{"compound": "W(110) with one threefold-site O atom per two top-layer W atoms (2×1 periodicity)", "system": "Ru atom (in O2Ru; bonded to 2 O, and to 3 W of the surface) of reacted RuO4 (split into O2Ru (on W) and 2 × O (on W)), 0.88 nm⁻² coverage", "method": "PBEsol ΔSCF on r2SCAN+rVV10 geometries", "remark": "not checked against measurements; other products may be lower; less sure for a transition metal in a compound", "work-function-corrected Ru 3d5/2 binding energy shift vs. Ru with 4 bonded O neighbours in RuO4 vapour (Φ of the adsorbate-free surface added) [eV]": -10.56}
{"compound": "pristine Rh(111)", "system": "Ru atom (in C5H5Ru; bonded to 5 C, and to 3 Rh of the surface) of reacted RuCp2 (split into C5H5Ru (on Rh) and C5H5 (on Rh)), 1.01 nm⁻² coverage", "method": "RPBE ΔSCF on r2SCAN+rVV10 geometries", "remark": "not checked against measurements; other products may be lower; less sure for a transition metal in a compound", "core-level Ru 3d5/2 binding-energy shift (relative to Ru bonded to 10 C in gaseous RuCp2, after adding the adsorbate-free surface's work function) [eV]": -1.00}
{"compound": "clean (110) surface of RuAl", "system": "surface Ru atom (bonded to H, 6 Al and 4 Ru, and to C and Pt of the adsorbate; 0.3 Å above the adsorbate-free surface's top heavy atom) beside intact adsorbed Pt(MeCp)Me3, 1.00 nm⁻² coverage", "method": "r2SCAN ΔSCF on r2SCAN+rVV10 geometries", "remark": "its lab check passed, but had no case like this; partly dissociated, with a bond stretched by over 18%; at best metastable, as a reacted form is lower", "Ru 3d5/2 relative binding energy (substrate line set to zero) [eV]": 0.36, "ΔBE_initial(Ru 3d5/2) vs. substrate peak [eV]": 0.49, "final-state component of the Ru 3d5/2 CLS (referenced to the substrate line) [eV]": -0.13}